Simulation summary

ZnZrN2 (space group Pna21), temperature: 300, grain: 20 / r2SCAN meta-GGA / lattice thermal conductivity in its best direction at 300 K by the Boltzmann equation in r2SCAN 16.37 W/(m K) / mean lattice thermal conductivity with one isotope of each element at 300 K by the Boltzmann equation in r2SCAN 15.26 W/(m K) / share of the heat-carrying phonons' scattering that is by four-phonon collisions at 300 K by the Boltzmann equation in r2SCAN 4.0 % / free path beyond which half of the heat is carried at 300 K by the Boltzmann equation in r2SCAN 62.2 nm / lattice thermal conductivity along a at 300 K by the Boltzmann equation in r2SCAN 14.43 W/(m K) / lattice thermal conductivity along b at 300 K by the Boltzmann equation in r2SCAN 13.18 W/(m K)
hexagonal La2O3 (space group P-3m1), temperature: 300 / HSE06 hybrid DFT / lattice thermal conductivity along c at 300 K by the Boltzmann equation in HSE06 3.09 W/(m K)
KYTe2 (space group R-3m) / the study of doping limits (r2SCAN+rVV10, against HSE06's band edges) / p-type doping limit above the valence-band top -0.31 eV / n-type doping limit below the conduction-band bottom -0.77 eV
Sc2BiSe (space group R-3m) / r2SCAN meta-GGA / bulk modulus 73 GPa
RbSmS2 (space group R-3m) / r2SCAN meta-GGA / density 4.34 g/cm³ / energy above competing phases -183 meV/atom
FeSb3(PO4)6 (space group R3) / r2SCAN+U (remark: without LO-TO splitting) / highest zone-center phonon 1281 cm⁻¹
Tm2C2Te (space group C2/c) / Boltzmann equation in r2SCAN+rVV10 (remark: without scattering by electrons; metallic, and in good metals electrons carry most of the heat; the lattice part leaves out scattering by electrons, so may be too high) / ratio of the best direction's lattice thermal conductivity to the worst's at 300 K by the Boltzmann equation in r2SCAN 1.47 / lattice thermal conductivity in its worst direction at 300 K by the Boltzmann equation in r2SCAN 2.15 W/(m K) / mean lattice thermal conductivity in r2SCAN with dispersion forces at 300 K 2.6 W/(m K)
MgZr2 (space group R-3m) / r2SCAN meta-GGA / volume 23.5 Å³ per atom
LaIr3 (space group R-3m) / r2SCAN+rVV10 / magnetic moment 0.00 μB per atom
BaCuSi (space group P63/mmc) / rev-vdW-DF2 / formation energy -0.31 eV per atom
SrCaYRuO6 (space group P21) / r2SCAN meta-GGA / density 5.20 g/cm³ / energy above competing phases 17 meV/atom / cohesive energy 5.86 eV/atom
chalcopyrite CdSnP2 / HSE06 hybrid DFT / calculated least direct gap 1.20 eV / calculated band gap with spin-orbit coupling 1.19 eV; vs measured: band gap 1.17 eV (chalcopyrite), band gap 1.17 eV (chalcopyrite, direct, lowest interband transition A)
TlAsF6 (space group R-3) / r2SCAN meta-GGA / electronic permittivity by r2SCAN 2.45
α-NbO(PO4) / r2SCAN meta-GGA / density 4.00 g/cm³ / energy above competing phases -37 meV/atom / cohesive energy 6.12 eV/atom
Sr-gehlenite (Sr2Al2SiO7) (space group Cmm2) / r2SCAN meta-GGA / volume 13.5 Å³ per atom
RaW3O10 (space group P21/c) / r2SCANh / formation energy -2.50 eV per atom
BaZr2O5 (010) surface (space group Pnma) / r2SCAN meta-GGA / surface energy 0.98 J/m²
Zn3In2Te6 (space group R3) / AMSET without the carriers' screening of phonons (r2SCAN's bands fitted to HSE06's, with spin-orbit coupling) / mobility of electrons at 900 K by AMSET 62 cm²/(V s) / peak power factor with electrons at 900 K by AMSET 13.3 μW/(cm K²) / Seebeck coefficient with 10¹⁹ electrons per cm³ at 900 K by AMSET -270 μV/K / peak figure of merit with electrons at 900 K for an assumed lattice 0.48 / mobility of electrons at 900 K by AMSET along the second-best axis 76 cm²/(V s) / rate at which polar phonons scatter electrons in the pure crystal at 900 K 100.6 per ps
Fe3Pd8 (112) surface (space group C2/m) / r2SCAN meta-GGA / surface energy 1.75 J/m²
MnP-type MoAs (space group Pnma), gap: HSE06 / r2SCAN, with independent particles / thickness for an optical density of 3 at 193 nm 38 nm / film's refractive index n at 193 nm 2.14 / film's extinction coefficient k at 193 nm 2.72
Li5Ni3N3 (space group P-62m) / r2SCAN meta-GGA / contrast of the reflectance between polarisations at 633 nm 63 points / mean ε2 of the transitions between bands from 800 to 2500 nm 3.1 / mean absorption of a small sphere in water from 700 to 1350 nm 4.5 μm² per μm³ / mean absorption of a small sphere in water from 400 to 700 nm 17.4 μm² per μm³
HfGaGe (space group Cmcm) / r2SCAN meta-GGA / formation energy -0.49 eV per atom
SrCa3Mg4Si8O24 (space group P2) / r2SCAN meta-GGA / electronic permittivity 2.87
Ba2SrSeO6 (space group Fm-3m) / r2SCAN meta-GGA / density 6.07 g/cm³ / energy above competing phases -46 meV/atom / cohesive energy 4.86 eV/atom